| Compound | Space group | Functional | Remark | First-order pressure coefficient of the electronic gap [meV/GPa] | Theoretical ∂Eg/∂(ln V) [eV] | Theoretical hydrostatic deformation potential of the lowest direct gap (dE/d ln V) [eV] | Bulk modulus of elasticity [GPa] |
|---|---|---|---|---|---|---|---|
| Sr3SmRhO6 | R-3c | r2SCAN | 4f levels left out | 13.0 | -1.49 | -1.66 | 115 |
| PbBa3O4 | C2/m | r2SCAN | - | -15.3 | 0.87 | 1.39 | 57.1 |